DFT results

We ran HSE on Cs2CuHgCl6 (space group I4/mmm) and found that its calculated E$_{g}$ is 2.30 eV.